First-principles data

When Rb2LiBiF6 in Fm-3m is calculated with r²SCAN + SOC, the SOC-induced valence-band spin splitting is 0.00 meV, the valence-band spin-splitting constant is 0.00 eV Å, the conduction band spin-splitting energy is 0.00 meV and the spin-splitting coefficient α_CB is 0.00 eV Å.